Calculated properties

We ran r²SCAN on Zn$_2$Ti$_4$Zr (I4/mmm, #139) and found that its volumetric mass density is 5.71 g cm⁻³, its cohesive energy (E$_{coh}$) is 4.05 eV per atom and its total DOS at the Fermi energy is 0.69 per eV per atom. We ran r²SCAN on Ir$_2$Fe$_3$ (R-3m, #166) and found that its highest magnetic moment on any atom is 3.08 μ_B, its magnetization is 0.55 T, its modulus of the electron spin polarization P(E$_F$) is 2 % and its min(E$_{non}$-FM) − E$_{FM}$ is -58.1 meV per magnetic atom.